1. trigonal PtNi2Cu3 (No. 156), (11-20) surface plane, 5.2 Å slab: PBEsol net magnetic moment 0.18 μB/atom
2. UFe4Sn2 (P42/mnm), (100) surface, 10.6 Å film: PBEsol (remark: doubtful) theoretical band gap 0.00 eV
3. tetragonal CsKMg2Sb2 (No. 99), neutral Cs-on-K antisite, 24-atom host supercell: DD-r²SCANH theoretical widest gap near the Fermi level 1.889 eV, theoretical gap between filled and empty levels 1.889 eV
4. MgTi4InN2 (P-6m2): PBEsol elastic constant C33 232.8 GPa, elastic constant C44 79.16 GPa, Poisson's ratio (Hill average) 0.226, longitudinal speed of sound in a polycrystal 6.787 km/s, transverse speed of sound in a polycrystal 4.038 km/s, elastic Debye temperature 549.3 K